Calculated properties

With r²SCAN+rVV10, we obtain for planar-constrained hexagonal h-ZnO with 50% of the cations replaced by Mg (on a wurtzite-phase (0001) template at +1% epitaxial strain, single quasirandom Zn24Mg24O48 supercell) a volume per cation site of 21.09 Å³, a c-to-a ratio of 1.381 and an in-plane film stress, averaged over the two in-plane directions (tensile > 0) of -18.0 GPa.
Calculations on a surface O atom (bonded to 3 Y, and to Hf of the adsorbate; 0.5 Å below the adsorbate-free surface's top heavy atom) beside the adsorbed product of the step O-H* + HfCl4 → O-HfCl3* + HCl on hydroxylated (111)-oriented slab of bixbyite Y2O3 with 3.1 bridged OH groups per nm² (surface concentration Γ = 0.52 nm⁻²) with r²SCAN ΔSCF on r²SCAN+rVV10 geometries (remark: its lab check passed, but had no case like this; the product may have lower forms) yield an O 1s BE (vs. E_vac of the adsorbate-free surface, one-point calibration to experiment) of 534.09 eV, an E_B(O 1s) − E_B(substrate O 1s) of 1.20 eV, an O 1s CLS in the initial-state approximation, relative to the substrate peak of 0.98 eV and an O 1s XPS shift due to final-state effects, measured from the substrate's own peak of 0.22 eV.
Calculations on P42/nmc HfO2 containing 12.5 cation% W and compensating cation vacancies on 6.25% of the cation sites (fully relaxed Hf26W4O64 supercell, one special quasi-random structure) with r2SCAN (remark: not checked against measurements; the tetragonal cell is distorted, and is tetragonal only on average) yield a shortest pseudocubic lattice parameter of 5.063 Å, an intermediate pseudo-cubic cell parameter of 5.114 Å and a longest pseudocubic lattice constant of 5.158 Å.
Calculations on the reaction Si-H* + SiMe3(NMe2) → Si-NMe2* + SiHMe3 (SiMe3(NMe2) = (dimethylamino)trimethylsilane) on Si(100)-(2×1), with one H on each dimer atom (1.18 nm² cell, gas at 10 Pa) with transition-state theory on r²SCAN+rVV10 (remark: this method missed its lab check on sticking probabilities; with estimated vibrations) yield a log10(r_net / s⁻¹) per site at 150 °C, competing reactions neglected of -14.8, a log10(r_net / s⁻¹) per site at 250 °C, competing reactions neglected of -12.6, a log10(r_net / s⁻¹) per site at 350 °C, competing reactions neglected of -11.0 and a log10(r_net / s⁻¹) per site at 450 °C, competing reactions neglected of -9.8.